Computed values

Task: estimate the hybrid DFT (HSE06) result for WRu5 (P-62m) (remark: without LO-TO splitting).
Answer: highest zone-center phonon 249 cm-1

Q: What does r2SCAN+D3(BJ) give for BTeF (P3m1) (remark: without LO-TO splitting)?
A: The highest zone-center phonon is 1161 cm-1.